Computed values

Q: What does HISS give for the (110) surface of MgY2Te4 (C2/m) (12.2 Å film)?
A: The E_vac − E_CBM is 3.63 eV.

Task: estimate the r2SCAN result for a (001) slab of nickel(II) selenide (NiSe) (P4₂/mnm, tetragonal) (slab thickness = 10.7 Å).
Answer: density of states within about 0.2 eV of the Fermi energy 0.781 states/eV per atom

Task: estimate the MS-PBEl result for ZrV2Ge2 (P4/mbm).
Answer: density of states within about 0.4 eV of the Fermi energy 0.584 states/eV per atom

Q: What does PBEsol give for the point defect Cu(Pt) (13-fold site) in GePdPt₂ (Fmmm, orthorhombic) (1 of 16 replaced)?
A: The density of states within about 0.4 eV of the Fermi energy is 0.325 states/eV per atom.

Q: What does LDA give for IrLaOSb (P4/nmm, tetragonal) (remark: doubtful: it includes the strain energy of another functional's geometry)?
A: The formation enthalpy is -1.89 eV atom⁻¹.

Task: estimate the HSE06 result for the (10-10) surface of Ta2Ni3Ge (P63/mmc) (4.2 Å film).
Answer: computed electronic band gap 0.00 eV

Task: estimate the DD-r2SCANH result for Ba3Y2MoO9 (P-3m1).
Answer: computed largest gap near EF 3.921 eV and computed electronic gap between occupied and empty levels 3.921 eV

Q: What does r2SCAN+rVV10 give for the point defect Ti(Cd) in stannite CdCu₂SnTe₄ (1 of 4 replaced) (remark: doubtful: the moment doesn't fit the electron count, so bands are partly filled on this k-mesh)?
A: The computed electronic gap between occupied and empty levels is 0.000 eV.